Simulation summary

cubic Ni3Si (Pm-3m), Re substituting for Ni (Re_Ni), Δμi ≤ 0 and vacancy E_f ≥ 0 as the only bounds on the rich limits, no limits from other compounds
functional: PBEsol on r²SCAN geometries
remark: not checked against measurements
solution energy (Ni-rich, Re from bulk Re): 1.71 eV
solution energy (Si-rich, Re from bulk Re): 1.00 eV

atomic H adsorbed on Ir(111) precovered with 6.2 CN per nm², 1.61 nm² cell
functional: rev-vdW-DF2
remark: the search may have missed a lower arrangement of the layer
shortest bond from adsorbate H to surface Ir: 1.60 Å

gaseous Sc(vinyl)3⁻, doublet, rearranged, anion of: trivinylscandium
functional: ωB97X-D3(BJ)
shortest Sc-C distance: 2.243 Å

bare W(110), N atom (in C6H14N; bonded to 2 C, and to 2 W of the surface) of the adsorbed product of the step SiH3(NiPr2) → SiH3* + NiPr2*, coverage 0.88 per nm²
functional: RPBE ΔSCF on r²SCAN+rVV10 geometries
remark: not checked against measurements; the product may have lower forms
core-level N 1s binding-energy shift (relative to N bonded to 2 C and Si in gaseous SiH3(NiPr2), after adding the adsorbate-free surface's work function): -0.53 eV

bare GaN(10-10) surface, neutral Sb atom on N's site, 1.32 nm² simulation cell
functional: r²SCAN+rVV10
mean length of the Sb atom's bonds to the host (in the top atomic layer): 2.60 Å
mean length of the Sb atom's bonds to the host (in the fourth atomic layer): 2.55 Å
mean length of the Sb atom's bonds to the host (in the sixth atomic layer): 2.54 Å

amorphous mixed oxide of indium, gallium and zinc in the atomic proportions 3:2:1, O atom (bonded to 2 In and 1 Ga; 3.06 Å from the defect) at an O vacancy (charge 0; the missing O was bonded to 4 In; nearest metals In at 1.7 Å, In at 2.1 Å, In at 2.1 Å, In at 2.3 Å and Ga at 3.3 Å)
functional: LAK on r²SCAN geometries
remark: such values missed their lab check; a learned potential made the glass
quadrupole coupling C_Q of ¹⁷O: 4.44 MHz

RuSi (Pm-3m), in uniaxial strain normal to (100), lateral lattice held
functional: r²SCAN
longitudinal modulus (at small strain): 543 GPa

AlN (10-10) slab with every top Al bonded to one NH2 and every top N to one H, after swapping 4.3 NH2/nm² for Br, in-plane supercell area: 0.93 nm2
functional: HSE06//r²SCAN+rVV10
highest occupied level of the slab's upper half (relative to vacuum): -6.87 eV
lowest unoccupied level of the slab's upper half (relative to vacuum): -1.43 eV

aqueous conversion of [Ca(HSO4)(H2O)7]⁺ (square antiprismatic, singlet, ligand bound by 1 sulfuryl O, protonated at sulfuryl O) to [Ca(HSO4)(H2O)6]⁺ (dodecahedral, singlet, ligand bound by 2 sulfuryl O, protonated at sulfuryl O), balanced by liquid water; ligand, in any protonation state: sulfate
functional: LC-ωPBE-D3(BJ)/SMD//B3LYP-D4 with no outer waters
remark: not checked against measurements
standard Gibbs energy change at 25 °C: -1.5 kJ/mol

tetragonal SrTiO3 (I4/mcm), Co substituting for Ti (Co_Ti), charge -1, spin 2, about C1 symmetry, nucleus: Ti with 6 O at 1.87 to 2.06 Å, 3.88 Å from the atom with the most spin
functional: DD-PBE0 on HSE06 geometries
remark: hardly checked against measurements for such a metal; the ground state is unsure; some of the distortion may be the host's own
isotropic ⁴⁷Ti hyperfine coupling a: -1.62 MHz
axial ⁴⁷Ti hyperfine coupling b (A∥ = a + 2b): -0.27 MHz

Ge dangling bond bonded to two Si atoms and one Ge atom near the interface between SiO2 and fully relaxed Si0.25Ge0.75(001), 1.4 Å into the Si0.25Ge0.75 from interface 1, total charge 0, reaction: Ge• + HF → Ge-F + H
functional: HSE06
remark: one path at one site in one model; not checked against measurements
reaction energy from separated reactants to separated products: 1.39 eV

Si(100)-(2×1), with one H on each dimer atom, etch step (*Si)2(*SiH)SnH + H(g) → (*Si)(*SiH)SnH2 + *Si• (H• breaking the Sn-Si back bond, from the Sn side; Sn in place of the reacting Si atom), 1.18 nm² cell
functional: r²SCAN+rVV10
change in the cell's outward dipole (with the products adsorbed, from the surface before the step): -0.06 e Å

SiH3N(CH3)2* → SiH2N(CH3)2* + H* on Ni/Si-terminated NiSi(111) with 1.9 EtCp/nm² preadsorbed, periodic surface cell of 1.54 square nanometres
functional: harmonic transition-state theory on optB88-vdW//rev-vdW-DF2
remark: the same calculation in rev-vdW-DF2 missed its lab check on clean surfaces' barriers; the saddle has no imaginary mode on a rigid slab; the saddle is mainly another motion than the bond's breaking; may be too fast, as any rise to the separated fragments isn't counted
log10 of the forward rate constant in s⁻¹ (200 °C): 10.9
log10 of the forward rate constant in s⁻¹ (300 °C): 11.2
log10 of the forward rate constant in s⁻¹ (400 °C): 11.4

MgO, Na substituting for Mg (Na_Mg), charge 0, spin 1/2, about Cs symmetry, nucleus: O with 5 Mg at 2.02 to 2.12 Å and 1 Na at 2.21 Å, 3.09 Å from the atom with the most spin, mean of 2 alike
functional: PBEsol on HSE06 geometries
remark: HSE06, which gave the structure, may spread the hole too far; its structure isn't quite that of the measured centre
isotropic ¹⁷O hyperfine coupling a: -0.99 MHz
axial ¹⁷O hyperfine coupling b (A∥ = a + 2b): -5.83 MHz
quadrupole coupling eQVzz/h of ¹⁷O: 1.47 MHz
net spin on the atom (in its Voronoi cell): 0.039 electrons

cyclo[CH2CH2CH2CH2CHCH]* → cyclo[CH2CH2CH2CHCHCH]* + H* on the Mo/Si-terminated tetragonal MoSi2(110) surface
functional: optB88-vdW//rev-vdW-DF2
remark: the same calculation in rev-vdW-DF2 missed its lab check
activation barrier from the adsorbed reactant: 0.84 eV
energy of the transition state relative to the gas-phase reactant: -0.45 eV

single iron adatom at an A-type step, with its square microfacet, on Pd(111)
functional: transition-state theory on r²SCAN+rVV10 with PBEsol's prefactor
remark: this method missed its lab check on barriers; the adatom is metastable, as it's lower once it enters or rearranges the surface; the slab's magnetism may be an artefact
rate per path of descending the step by a hop (25 °C): 0.29 s⁻¹
rate per path of descending the step by a hop (100 °C): 120 s⁻¹
rate per path of descending the step by a hop (250 °C): 110000 s⁻¹
rate per path of descending the step by a hop (400 °C): 5.1e+06 s⁻¹

gaseous TaF4(NiPr2), name: (diisopropylamido)tetrafluorotantalum
functional: ωB97X-D3(BJ)
shortest Ta-F distance (center to ligand): 1.885 Å
longest Ta-F distance (center to ligand): 1.895 Å
Ta-N distance: 1.914 Å
smallest F-Ta-F angle: 85 degrees
largest F-Ta-F angle: 159 degrees
smallest F-Ta-N angle: 100 degrees

gaseous Te(NHMe)2, name: bis(methylamido)tellurium
functional: binary-encounter-Bethe (BEB) theory on G0W0 levels//ωB97X-D3(BJ)
remark: not checked against measurements
electron energy at the peak of the ionization cross section: 66 eV

amorphous oxide of Ga and Zn in the atomic ratio 5:1, Ga atom (neighbours O at 1.82, 1.84 and 1.85 Å; H at 1.62 Å; nearest metal Ga at 3.11 Å; 1.62 Å from the defect) at an O vacancy holding one H (charge -1; as H on metal; the missing O was bonded to 3 Ga; nearest metals Ga at 1.8 Å, Ga at 1.8 Å, Ga at 2.5 Å, Ga at 3.4 Å and Ga at 3.7 Å)
functional: LAK on r²SCAN geometries
remark: such values missed their lab check; a learned potential made the glass; metals trap two of the electrons
quadrupole coupling C_Q of ⁷¹Ga: -12.2 MHz
field-gradient asymmetry η: 0.39

the intermediate in the aqueous oxidation of the Al-Sb bond of AlCl2(H2O)-SbH2 (a cluster model of AlSb) by H2O2, 3 further explicit waters, etchant at 1 mol/L, multistep oxidation; at this point: with the bond whole and a new group other than water on the metal
functional: B3LYP-D4/C-PCM
Al-Sb distance (bond to the leaving group): 2.694 Å

inward diffusion of H at the N-terminated ε-TaN(10-11) surface, from the most stable adsorbed state of H to its most stable absorbed state at depth ≤ 2.15 Å, at 1.2 atoms/nm², tunneling ignored
functional: RPBE + harmonic transition-state theory on rescaled rev-vdW-DF2 geometries and vibrations
remark: not checked against measurements
log10 of the rate constant in s⁻¹ (200 °C): -2.0
log10 of the rate constant in s⁻¹ (300 °C): 0.7
log10 of the rate constant in s⁻¹ (400 °C): 2.5

tungsten-doped Zn2SnO4 (P4122) with W substituting on 3.12% of Zn sites (7.7×10²⁰ cm⁻³), neutral impurity under periodic boundary conditions, site surrounded by 6 O, site-symmetry group 2, cell held at the undoped r2SCAN lattice, without spin-orbit coupling
functional: r²SCAN
remark: not checked against measurements
shift on doping of the lowest level into which the valence band edge splits (majority spin): -0.238 eV
spectral weight of the lowest level into which the valence band edge splits (majority spin): 7 %
shift on doping of the second-lowest level into which the valence band edge splits (majority spin): -0.010 eV
spectral weight of the second-lowest level into which the valence band edge splits (majority spin): 82 %

GaAs, Rh substituting for Ga (Rh_Ga), overall spin moment 0 μB when the defect charge is +2, 1 μB when it is +1
functional: HISS
remark: one charge would lose its carrier to a band; such barriers missed their lab check, and real ones can be far lower
classical capture barrier from the configuration-coordinate curves (hole capture at charge +1): 0.06 eV
Marcus capture barrier (hole capture at charge +1): 0.05 eV

a-MgSiO3, one Ar atom, at one cell's bottleneck, in a ring of 5 Mg, 2 Si and 7 O atoms, centred 1.27 Å from the nearest atom of the undisturbed glass, closest contact Ar to O 2.48 Å
functional: r²SCAN on r²SCAN+rVV10 geometries
remark: not checked against measurements; a learned potential made the glass; bonds of the glass change
barrier to permeation (highest point of the easiest path through the glass, relative to the free gas): 3.00 eV
barrier to diffusion (highest point of the easiest path through the glass, relative to the lowest site): 2.80 eV

amorphous In-Ga-Zn oxide (In:Ga:Zn = 1:4:1), In atom (bonded to 6 O; 2.71 Å from the defect) at interstitial H (charge -1; as a hydroxyl; nearest metals Ga at 2.5 Å, Zn at 2.7 Å, In at 2.7 Å, Ga at 3.0 Å and In at 3.0 Å)
functional: HSE06 on r²SCAN geometries
remark: such values missed their lab check, which had only other elements; a learned potential made the glass; it may ionize in a larger cell; metals trap two of the electrons, and in HSE06 such forms are almost never as stable as charge +1; includes a lasting rearrangement of the glass
quadrupole coupling C_Q of ¹¹⁵In: 141 MHz

surface reaction cyclo[CH2CH2CH2CH2CH]* -> cyclo[CH2CH2CH2CHCH]* + H* on the (110) face of D0₂₃ ZrAl3, Al-terminated
functional: r²SCAN+rVV10//rev-vdW-DF2
remark: the same calculation in rev-vdW-DF2 missed its lab check
activation barrier from the adsorbed reactant: 1.01 eV

Ge dangling bond bonded to two Si atoms and one Ge atom near the interface between SiO2 and fully relaxed Si0.75Ge0.25(001), 1.4 Å into the Si0.75Ge0.25 from interface 1, total charge 0, reaction: Ge• + H2O → Ge-OH + H
functional: RPBE
remark: one path at one site in one model; the released atom ends up bonded, not free; more than one step, with one saddle converged; the products have a lower arrangement; not checked against measurements
reverse barrier: 0.61 eV

NbAl3 (I4/mmm), La on Nb's site
functional: r²SCAN
remark: not checked against measurements
solution energy (against bulk La and bulk Nb): 3.27 eV

amorphous oxide of In and Zn in the atomic ratio 2:1, O atom (bonded to 3 In and 1 Zn; 3.99 Å from the defect) at interstitial H (charge +1; as a hydroxyl; nearest metals Zn at 2.4 Å, In at 2.6 Å, In at 2.7 Å, In at 2.7 Å and Zn at 3.0 Å)
functional: r²SCAN
remark: such values missed their lab check; a learned potential made the glass; includes a lasting rearrangement of the glass
quadrupole coupling C_Q of ¹⁷O: -3.26 MHz
field-gradient asymmetry η: 0.45

amorphous mixed oxide of indium, gallium and zinc in the atomic proportions 10:1:1, In atom (with a share of the trapped electrons; neighbours O at 2.17, 2.21, 2.34, 2.51 and 2.58 Å; nearest metal In at 3.06 Å; 2.91 Å from the defect) at interstitial H (charge -1; as a hydroxyl; nearest metals In at 2.3 Å, Zn at 2.4 Å, In at 2.5 Å, In at 2.7 Å and In at 2.9 Å)
functional: HSE06 on r²SCAN geometries
remark: such values missed their lab check, which had only other elements; a learned potential made the glass; it may ionize in a larger cell; metals trap two of the electrons, and in HSE06 such forms are almost never as stable as charge +1; includes a lasting rearrangement of the glass; the sign means little, as η is near 1
quadrupole coupling C_Q of ¹¹⁵In: -316 MHz
field-gradient asymmetry η: 0.93

oxygen vacancy with incorporated fluorine near the interface between amorphous ZrO2 and the amorphous SiO2 beneath it, 1.2 Å from interface 1 on the amorphous ZrO2 side
functional: r²SCAN
remark: one site in one model; the defect moves or rebonds away from this site; a lower structure may be missing; includes a wider rearrangement of the stack; its depth differs with its charge; not checked against measurements
passivation reaction energy (negative if exothermic) exchanging atoms with F2 molecules (Fermi level at mid-gap of amorphous ZrO2): -4.17 eV
passivation reaction energy (negative if exothermic) from HF, releasing 1/2 H2 (Fermi level at mid-gap of amorphous ZrO2): -1.35 eV

a-Y2O3, reaction Y-O + HBr → Y-Br + H-O of one molecule with one Y-O bond, at one 2.28 Å bond picked for a low transition state and for a low product, with the attacked Y bonded to 5 O, and the leaving O to 4 Y at angles of 92°, 92° and 132° to the bond
functional: r²SCAN on r²SCAN+rVV10 geometries
remark: the same calculation in r2SCAN+rVV10 missed its lab check on reaction energies; a learned potential made the glass; other bonds change too; the search is unsure in glasses with a metal; the molecule falls apart with no barrier; the attacked bond doesn't fully break; includes a lasting rearrangement of the glass
reaction energy (from the free gas and the empty glass, negative if favourable): -1.25 eV